Simulation summary

When Cd6Hg12Zn3Te19I2 [P1] (far pair) is calculated with PET-MAD-S 1.6+D3(BJ) (machine-learned potential) (remark: doubtful: the cells may differ in a second way, such as a distortion that only some of them made, so their differences needn't come from the stated change), the pair interaction energy E_int (negative values indicate attraction) is -0.025 eV. When Zr2Rh25 [Immm, #71] (near pair) is calculated with HISS (remark: doubtful: it includes the strain energy of another functional's geometry), the pair interaction energy E_int (negative values indicate attraction) is 0.389 eV. When Sr4Ta2PN5 [C2/c, #15] (dopants far apart) is calculated with r²SCAN, the pair interaction energy E_int (negative values indicate attraction) is -0.499 eV. We ran BEEF-vdW on Sr3Hf3HO8 [I4/mcm, #140] (dopant pair: middle) (remark: doubtful: it includes the strain energy of another functional's geometry) and found that its pair interaction energy E_int (negative values indicate attraction) is -0.462 eV. We ran r²SCAN on Hg3Zn12S3As2Se10 [Cm] (far pair) (remark: doubtful: the reference from which the result counts may be unsound) and found that its pair interaction energy E_int (negative values indicate attraction) is -0.298 eV. When Pd9PtAl4 [P1, #1] (dopants far apart) is calculated with r²SCAN (remark: doubtful: the reference from which the result counts may be unsound), the pair interaction energy E_int (negative values indicate attraction) is 0.173 eV. When Zr2Pt4S6AsSe5 [Cm, #8] (dopants far apart) is calculated with PET-OMAD-S (machine-learned potential) (remark: doubtful: it includes the strain energy of another functional's geometry), the pair interaction energy E_int (negative values indicate attraction) is 1.350 eV. We ran LDA on CdAg5Al10 [Cm, #8] (dopants far apart) (remark: doubtful: it includes the strain energy of another functional's geometry) and found that its pair interaction energy E_int (negative values indicate attraction) is -0.151 eV. We ran TM on Ni7SiAl8 [Fd-3m, #227] (dopants far apart) (remark: doubtful: it includes the strain energy of another functional's geometry) and found that its pair interaction energy E_int (negative values indicate attraction) is 0.376 eV. When Fe5AgGe2 [R3m, #160] (near pair) is calculated with CHGNet 0.3.0 (machine-learned potential), the pair interaction energy E_int (negative values indicate attraction) is -0.138 eV. We ran GFN1-xTB (tight binding) on PdW15 [R-3m] (far pair) (remark: doubtful: it includes the strain energy of another functional's geometry) and found that its pair interaction energy E_int (negative values indicate attraction) is 0.077 eV. We ran SevenNet-l3i5 (machine-learned potential) on YZr5Ti6Ir6 [P-1] (far pair) (remark: doubtful: the cell, or its vacuum, may be too small for this result) and found that its pair interaction energy E_int (negative values indicate attraction) is 0.066 eV. We ran r²SCAN on Ti11PbAu4 [I4_1/amd, #141] (dopants far apart) (remark: doubtful) and found that its pair interaction energy E_int (negative values indicate attraction) is -0.245 eV. We ran PBEsol on In4Al7GeAs10Sb2 [Cm, #8] (dopants far apart) (remark: doubtful: the reference from which the result counts may be unsound) and found that its pair interaction energy E_int (negative values indicate attraction) is -0.097 eV. We ran HSE06 on Sc4CdGa11 [P4/mmm, #123] (dopant pair: middle) (remark: doubtful: it includes the strain energy of another functional's geometry) and found that its pair interaction energy E_int (negative values indicate attraction) is 0.010 eV. We ran PET-MAD-S 1.6 (machine-learned potential) on La3Rh18Ga2Si10 [C2, #5] (dopants far apart) and found that its pair interaction energy E_int (negative values indicate attraction) is 0.045 eV. When In8MgSe7 [Cm, #8] (near pair) is calculated with rVV10 (remark: doubtful), the pair interaction energy E_int (negative values indicate attraction) is -0.896 eV. We ran SCAN+rVV10 on In2Al6SnSb7 [Imm2, #44] (dopant pair: middle) (remark: doubtful: it includes the strain energy of another functional's geometry) and found that its pair interaction energy E_int (negative values indicate attraction) is -0.203 eV. When Ta2AlRh5 [P4/mmm] (far pair) is calculated with PET-OMAD-S (machine-learned potential), the pair interaction energy E_int (negative values indicate attraction) is 0.736 eV. When Zn8BS9 [Cm, #8] (near pair) is calculated with r²SCAN (remark: doubtful), the pair interaction energy E_int (negative values indicate attraction) is -0.967 eV. We ran PET-OMAD-S (machine-learned potential) on NaTi7Al4N4 [Aem2, #39] (dopants far apart) and found that its pair interaction energy E_int (negative values indicate attraction) is -0.053 eV. We ran PBEsol on Ni6V6O19Cl2 [P1] (close pair) (remark: doubtful: the cells may differ in a second way, such as a distortion that only some of them made, so their differences needn't come from the stated change) and found that its pair interaction energy E_int (negative values indicate attraction) is -0.696 eV. When Mg6Cd9Bi2Se13 [P1, #1] (near pair) is calculated with MACE-MPA-0 (machine-learned potential), the pair interaction energy E_int (negative values indicate attraction) is -0.086 eV. When Sr3Ag3Zn7Ga [P1, #1] (dopants far apart) is calculated with r2SCAN+SOC (remark: doubtful: it includes the strain energy of another functional's geometry), the pair interaction energy E_int (negative values indicate attraction) is 0.037 eV. We ran r2SCAN+D3(BJ) on Hf2ZrTiAsS7 [P1] (middle pair) (remark: doubtful) and found that its pair interaction energy E_int (negative values indicate attraction) is -0.188 eV. When Ag4In2B2PSe7 [P1, #1] (dopants far apart) is calculated with PET-OMAD-S (machine-learned potential), the pair interaction energy E_int (negative values indicate attraction) is 0.207 eV. When Ga12Al4AsN13P2 [P3m1] (middle pair) is calculated with TM (remark: doubtful: it includes the strain energy of another functional's geometry), the pair interaction energy E_int (negative values indicate attraction) is -1.717 eV. We ran r2SCAN+rVV10 on Au6Ag15Zn10Ni2 [C2/m, #12] (dopant pair: middle) (remark: doubtful: it includes the strain energy of another functional's geometry) and found that its pair interaction energy E_int (negative values indicate attraction) is 0.050 eV. We ran HSE06+D3(BJ) on As14Be2Te19 [P1, #1] (dopants far apart) (remark: doubtful: it includes the strain energy of another functional's geometry) and found that its pair interaction energy E_int (negative values indicate attraction) is -2.491 eV. We ran PBEsol on Pt8GaCu7 [C2/m] (middle pair) (remark: doubtful: the cell, or its vacuum, may be too small for this result) and found that its pair interaction energy E_int (negative values indicate attraction) is 0.022 eV. We ran LDA on Sr2Cu7AgAs4 [Cc] (far pair) (remark: doubtful: it includes the strain energy of another functional's geometry) and found that its pair interaction energy E_int (negative values indicate attraction) is 0.038 eV. When ZnW8N9 [Cc, #9] (dopant pair: middle) is calculated with PBEsol (remark: doubtful: the cell, or its vacuum, may be too small for this result), the pair interaction energy E_int (negative values indicate attraction) is 0.221 eV.